First-principles data

At the DFT-r2SCAN level, a neutral Mo monovacancy (V_Mo) (site 5 of 5) in tetragonal NbWMo₁₄ [No. 123] (supercell size: 32 atoms) shows a mean radial displacement of the defect's first coordination shell (positive outward) of -0.019 Å and a largest host-atom relaxation distance of 0.066 Å. According to DFT-PBEsol, a neutral Cd monovacancy (V_Cd) (site 1 of 4) in monoclinic ordered CdSe₀.₂₅Te₀.₇₅ [No. 7] (supercell size: 32 atoms) has a mean radial displacement of the defect's first coordination shell (positive outward) of -0.186 Å and a largest host-atom relaxation distance of 0.327 Å. According to rVV10, neutral Mo on the Te site (Mo_Te) (site 3 of 4) in orthorhombic Mo₃VTe₈ [No. 44] (supercell size: 24 atoms) has a mean radial displacement of the defect's first coordination shell (positive outward) of -0.176 Å and a largest host-atom relaxation distance of 0.184 Å. According to DFT-r2SCAN, a neutral W monovacancy (V_W) (next to 8 W) in cubic ordered W₀.₇₅Mo₀.₂₅ [No. 225] (supercell size: 32 atoms) has a mean radial displacement of the defect's first coordination shell (positive outward) of -0.023 Å and a largest host-atom relaxation distance of 0.027 Å. At the DFT-r2SCAN level, a neutral Al vacancy (5-fold site) in Sr2ZnGa4Al3 [P-4m2] (30-atom cell) shows a mean radial displacement of the defect's first coordination shell (positive outward) of -0.166 Å and a largest host-atom relaxation distance of 0.231 Å. According to DFT-r2SCAN, a neutral Zn monovacancy (V_Zn) (8-fold site) in monoclinic Sc₃Pt₂Zn₉ [No. 12] (supercell size: 28 atoms) has a mean radial displacement of the defect's first coordination shell (positive outward) of -0.193 Å and a largest host-atom relaxation distance of 0.492 Å. At the DFT-r2SCAN level, a neutral B vacancy in CuB2SnO6 [P-1] (30-atom cell) shows a mean radial displacement of the defect's first coordination shell (positive outward) of 0.134 Å and a largest host-atom relaxation distance of 0.275 Å. According to DFT-r2SCAN, a neutral Ga-on-Ir antisite in BaCaIrGa [R3m] (28-atom cell) has a mean radial displacement of the defect's first coordination shell (positive outward) of 0.039 Å and a largest host-atom relaxation distance of 0.150 Å. According to DFT-r2SCAN, a neutral Sn-on-Te antisite (site 3 of 4) in Sn2GeSeTe2 [P3m1] (48-atom cell) has a mean radial displacement of the defect's first coordination shell (positive outward) of -0.152 Å and a largest host-atom relaxation distance of 0.178 Å. At the r2SCAN+D3(BJ) level, a neutral Hf monovacancy (V_Hf) (next to 2 S, 2 Se and 2 Te) in monoclinic Hf₄SSe₆Te [No. 8] (supercell size: 36 atoms) shows a mean radial displacement of the defect's first coordination shell (positive outward) of -0.025 Å and a largest host-atom relaxation distance of 0.416 Å. At the DFT-r2SCAN level, a neutral Cu monovacancy (V_Cu) in orthorhombic Pt₅Cu [No. 65] (supercell size: 36 atoms) shows a mean radial displacement of the defect's first coordination shell (positive outward) of -0.032 Å and a largest host-atom relaxation distance of 0.039 Å. At the DFT-PBEsol level, neutral Mn on the Rh site (Mn_Rh) (next to 6 Ga and 2 Mn) in trigonal MnRh₃Ga₂ [No. 164] (supercell size: 36 atoms) shows a mean radial displacement of the defect's first coordination shell (positive outward) of 0.044 Å and a largest host-atom relaxation distance of 0.058 Å.